Computed values

InGa3Al2As6 (P1), Hg dopant on an In site (Hg_In), 1 of 4 replaced
functional: HSE
theoretical max. energy gap near E_F: 0.858 eV
theoretical electronic gap between occupied and empty levels: 0.000 eV

tetragonal BaNi2P4
functional: SOGGA
density of states within about 0.4 eV of the Fermi energy: 0.376 states/eV per atom

VRuPtNi (Pmmm)
functional: vdW-DF2
density of states within about 0.4 eV of the Fermi energy: 1.019 states/eV per atom

Sr2CdSb2 (110) surface (Cmc21), 9.1 Å thick layer
functional: HSE
electron affinity: 2.16 eV

Rb2NaMnH6 (P-3m1), (11-20) surface, 5.9 Å film
functional: r²SCAN
total magnetic moment per atom: 0.20 μ_B/atom

Ti4MoRh3 (P4/mmm)
functional: GGA-PBEsol
volume per atom: 14.6 Å³ per atom

Ni5Ge (Cmmm)
functional: GGA-PBEsol
density of states within about 0.2 eV of the Fermi energy: 1.268 states/eV per atom
spin polarisation near the Fermi level: -24.09 %
isotropic shear modulus μ (Hill approximation): 82.81 GPa
isotropic Young's modulus in the Voigt–Reuss–Hill (VRH) scheme: 220.9 GPa
maximum atom-resolved spin moment: 0.158 Bohr magnetons
ν (Hill average): 0.334

Lu2Cu2In (P4/mbm), (100) surface, 3.6 Å film
functional: r²SCAN
density of states within about 0.2 eV of the Fermi energy: 0.848 states/eV per atom

Sr3PbTe4 (Pmmm), neutral Pb vacancy defect (Vac_Pb), relative to the pure elements, supercell of 32 atoms
functional: MACE-MPA-0 (machine-learned potential)
formation energy: 1.66 eV

Ti3RuCu2 (P4/mmm), neutral Ru vacancy, 24-atom cell
functional: r²SCAN
density of states within about 0.4 eV of the Fermi energy: 0.856 states/eV per atom
spin polarisation near the Fermi level: 1.00 %
maximum atom-resolved spin moment: 0.852 Bohr magnetons

In3AsSb2 (010) surface (Cmc21), 9.3 Å thick layer
functional: r²SCAN
density of states within about 0.2 eV of the Fermi energy: 0.329 states/eV per atom

Ba4Sr2Ca3 (C2/m)
functional: r²SCAN
theoretical E_gap: 0.00 eV